First-principles data

| Compound | Space group | Case | Method | Remark | ω_max(Γ) [cm^-1] |
|---|---|---|---|---|---|
| MnZrF6 | R-3 | - | PBEsol | without LO-TO splitting | 627 |
| AsSeCl | P3m1 | +3% equibiaxial strain in (0001) | HSE06+D3 | without LO-TO splitting | 270 |
| rock-salt SnSe | Fm-3m | uniaxial strain ε = -1.2% along [110] | PBEsol | doubtful; without LO-TO splitting | 48 |
| Pb4CdSTe4 | R-3m | +1.6% equibiaxial strain in (0001) | HSE06 | without LO-TO splitting | 185 |